At the revTPSS level, InSnSb (F-43m, no. 216) shows a ΔEf of 0.16 eV/atom.